Simulation summary

Formula	Space group	System	Method	Remark	Result
ZrHfPb₂O₆	P4/mmm	-	LDA	doubtful	directionally averaged hole effective mass (harmonic mean) 0.446 m₀
NiRuGeSi	P2₁/m	+3% biaxial strain in the (010) plane	PBEsol	-	mean atomic volume 13.8 A^3/atom